Simulation summary

## GaS, sheet
PBE results
lattice parameter a: 3.643 Å
mean nearest-neighbour distance: 2.372 Å
z_max − z_min of the atomic positions: 4.670 Å
average nearest-neighbor distance around S (CN = 3): 2.372 Å

## FeB-type TiSi, (001) slab, film 7.4 angstroms in thickness
r2SCAN results
near-Fermi-level density of states (DOS, window half-width ≈ 0.2 eV): 0.970 states/eV per atom

## MgGeO3 in C2/m, (100) slab, film 12.4 angstroms in thickness
PBE results
CBM depth below vacuum: 4.91 eV

## scheelite-type CaSeO4, N-for-O substitution, on 1 of 16 sublattice sites
r2SCAN results
lattice parameter a: 5.069 Å
c-axis length: 11.68 Å
average distance from the impurity site to its closest neighbour: 1.737 Å
lattice volume change on a per-atom basis: 0.998 %

## MoTiN2 in P-3m1, (10-10) slab, film 9.8 angstroms in thickness
revPBE results
remark: doubtful: it includes the strain energy of another functional's geometry
γ_surf: 1.73 J/m2

## GaNaTe2 in I4/mcm, (101) slab, film 7.8 angstroms in thickness
HSE06@PBE results
calculated minimum direct band gap: 1.865 eV

## Pd2CoFe in Pmmm, (110) slab, film 6.6 angstroms in thickness
PW91 results
near-Fermi-level density of states (DOS, window half-width ≈ 0.2 eV): 1.018 states/eV per atom
spin polarisation of the electronic states near the Fermi level: -79.54 %
largest local magnetic moment (spin contribution): 3.266 μ_B

## α-GaN, neutral missing Ga atom, 36-atom host supercell, N-rich regime
PBE results
defect formation energy: 6.02 eV

## ordered MgS0.5Se0.25Te0.25 in Imma, As-for-S substitution (site 1 of 2), on 1 of 8 sublattice sites
PBEsol results
lattice parameter a: 7.644 Å
unit cell dimension b: 10.92 Å
c-axis length: 7.783 Å
average of the 6 shortest interatomic distances from the doping site: 2.762 Å
lattice volume change on a per-atom basis: 0.683 %

## ordered Sn0.5Ge0.25Si0.25O2 in C2
PBE results
electron effective mass: 0.49 m_e

## Ti2ZrN3 in I4/mmm, vanadium-for-Ti substitution, on 1 of 10 sublattice sites
PBE results
near-Fermi-level density of states (DOS, window half-width ≈ 0.4 eV): 0.425 states/eV per atom
spin polarisation of the electronic states near the Fermi level: 0.97 %
total spin moment per cell: 0.728 μ_B
largest local magnetic moment (spin contribution): 0.697 μ_B

## Mg2Si in Fm-3m, (111) surface, 18.3 Å film
HSE06@PBE results
calculated energy band gap: 0.83 eV
measured: bulk Mg2Si (antifluorite, Fm-3m): band gap = 0.77 eV (0 K, indirect)

## ordered Si0.5Ge0.4Sn0.1 in Imm2, neutral missing Si atom (site 4 of 5), 50-atom supercell, referenced to the pure elements
MACE-MPA-0 (machine-learned potential) results
defect formation energy: 0.78 eV

## In, film, in (111) orientation,, thickness ≈ 10 Å, Pb substituted for the outermost In
PBE results
mean nearest-neighbour distance: 3.150 Å
z_max − z_min of the atomic positions: 7.747 Å
nearest-neighbour distance from a substitution site to the rest of the slab: 3.141 Å

## BiCdO2Cl in P2_1/m, atomically thin sheet, 2L
PBE+D3(BJ) results
calculated minimum direct band gap: 3.064 eV

## BiAlO3 in R-3, (11-20) slab, film 5.0 angstroms in thickness
r2SCAN results
γ_surf: 0.84 J/m2